Calculated properties

Q: What does PBE give for B₂NdRe₂ (Fddd, #70)?
A: The heat of formation is -0.19 eV per atom.

Task: estimate the r2SCAN+U result for CeLuPaO6 (Imm2).
Answer: mean atomic volume 12.8 Å³ per atom